DFT results

1. BaHN (space group I4mm): AM05 calculated min. direct gap 1.599 eV
2. MgYAuGa intermetallic (space group F$\bar{4}$3m): PBEsol cell volume per atom 20 Å3/atom
3. Ga2AlP2As (space group Imm2): PBEsol cell volume per atom 21 Å3/atom
4. Zn3SeTe2 (space group P3m1): HSE06 average electron effective mass 0.14 m_0
5. WPtCu (space group I4mm): HSE06 cell volume per atom 14 Å3/atom
6. ZnSc$_2$GeN$_4$ (space group Pm): LC-ωPBE calculated min. direct gap 7.519 eV
7. Y$_2$Hf$_2$O$_7$ pyrochlore: DD-RSH-CAM calculated min. direct gap 6.176 eV
8. Hf3Te2 (space group I4/mmm), +4.5% uniaxial strain along [100], other dimensions held: PBEsol electronic density of states near the Fermi level (within about 0.2 eV) 0.532 states/eV per atom
9. Bi$_2$OSe$_2$ (space group Cmc2$_1$): r2SCAN formation energy per atom -0.7 eV atom⁻¹
10. magnesium vanadium oxide (Mg$_2$V$_2$O$_7$) (space group C2/m), under biaxial strain of -0.5% in the (100) plane: PBEsol (remark: without LO-TO splitting) maximum zone-center phonon frequency (no LO-TO splitting) 916 cm⁻¹
11. Mg$_4$P$_6$Sb$_{12}$S (space group I$\bar{4}$3m): r2SCAN+D4 electronic density of states near the Fermi level (within about 0.4 eV) 0.301 states/eV per atom
12. ordered Zn$_{0.5}$Hg$_{0.5}$O (space group R$\bar{3}$m): PBEsol formation energy per atom -0.9 eV atom⁻¹